DFT results

Calculations on MgSr₄Ba₅(101) surface (space group No. 123) (8.6 Å film) with DFT-HSE06 yield a workfunction of 2.41 eV.